Simulation summary

BeAs$_2$ (P2$_1$/c) was studied in HSE06+SOC, where its thermopower S (undoped, T = 600 K) equals 73 uV/K.

Within r2SCAN+rVV10, Cs2Hg2NpSe5 (P2/c) is found to have a total magnetic moment per atom of 0.00 μB per atom.

Within HSE06+SOC, orthorhombic perovskite barium lead oxide is found to have an undoped electrical conductivity over relaxation time at 300 K of 0.00025 ×10¹⁸ per Ω m s, an undoped electrical conductivity over relaxation time at 600 K of 0.075 ×10¹⁸ per Ω m s and an undoped electrical conductivity over relaxation time at 900 K of 0.63 ×10¹⁸ per Ω m s.

La2Mg4RhAu (Amm2) was studied in r2SCAN meta-GGA, where its EFG V$_{zz}$ (Au) equals 28.7 ×10²¹ V/m², its EFG asymmetry parameter η at the Au site equals 0.23, its absolute value of the nuclear quadrupole coupling constant of gold equals 380 MHz and its highest NQR transition frequency for Au equals 192 MHz.